compound; space group; method; E_f [eV atom⁻¹]
cadmium pyroarsenate (Cd2As2O7); P-1, no. 2; DFT (PBEsol); -1.28